First-principles data

With DFT (r2SCAN), we obtain for F_i in Mg2InSbN4 (space group Pmn2_1) (remark: may include the filling of a band) a binding energy Eb of one inserted F atom of 0.98 eV.
Calculations on Pt8Te (space group I4/mmm) with DFT (r2SCAN) yield a magnetization M of 0.0 μB/atom.
With r²SCAN+rVV10, we obtain for NbIrTe5 (space group Cmcm) a cell volume per atom of 27 Å³/atom.
Calculations on Cs3CdTe3 (space group C2/m) with hybrid DFT (HSE06) yield a theoretical VBM–CBM gap of 1.7 eV.